Simulation summary

Compound	Space group	Case	Method	Remark	Result
MgLaCu2Si2	C2/m, #12	Mg_Si^{0}, vs. pure elements, 24 atoms/cell	HSE06	doubtful: it includes the strain energy of another functional's geometry	formation energy 1.29 eV
HgZnTe2	I-42d	-	HSE06	-	volume 32.0 Å³/atom
SnGeSe3	P2_1/c, #14	-	LDA	doubtful: it includes the strain energy of another functional's geometry	formation energy -0.29 eV/atom
Y2RuNi	P4/mmm, #123	Ca_Y, sublattice concentration 1/16	r²SCAN+rVV10+SOC	-	substitution energy 1.19 eV
Mo3VS5Se3	Pm, #6	Va_Mo^{0} (site 1 of 3), supercell size: 24 atoms	LDA	-	density of states within about 0.4 eV of the Fermi level 0.462 states/eV per atom
CdCN2	R-3m, #166	Zr_Cd, sublattice concentration 1/8	LDA	-	theoretical widest gap near the Fermi level 2.048 eV; theoretical gap between filled and empty levels 0.000 eV
Na2MnSnBr6	R3	neutral Na-on-Sn antisite, 40-atom cell	r2SCAN	-	mean outward shift of the defect site's first shell of neighbours 0.011 Å; largest shift of a host atom 0.132 Å
In7GaAs4Sb4	Pm	P substituting for As (site 4 of 4), 1 in 8	HSE06	doubtful: it includes the strain energy of another functional's geometry	substitution energy 0.12 eV
TaCo2Ni(100) slab	I-4m2, #119	slab thickness = 3.6 Å	HSE06	-	theoretical band gap 0.00 eV
SrAuP	I-4m2, #119	Vac_P^{0}, supercell size: 30 atoms	r2SCAN	-	density of states within about 0.4 eV of the Fermi level 0.214 states/eV per atom
Cd4HgO5	C2/m, #12	S_O (next to 6 Cd), sublattice concentration 1/15	r²SCAN+D3(BJ)-ATM	-	substitution energy 1.63 eV
Sr2Ag2Ge(100) slab	C2/c, #15	slab thickness = 9.8 Å	LDA (VWN)	-	density of states within about 0.2 eV of the Fermi level 0.493 states/eV per atom
Ca8As5P	I-4, #82	-	MS-PBEl	-	density of states within about 0.4 eV of the Fermi level 0.643 states/eV per atom
Ga2GeBi(110) slab	I-42d, #122	slab thickness = 8.5 Å	HSE06	-	theoretical band gap 0.00 eV
PtAu3	I4/mmm, #139	-	PBEsol	-	density of states within about 0.2 eV of the Fermi level 0.265 states/eV per atom
SrN	C2/m, #12	O_N (6-fold site), sublattice concentration 1/16	PBEsol	-	density of states within about 0.4 eV of the Fermi level 0.448 states/eV per atom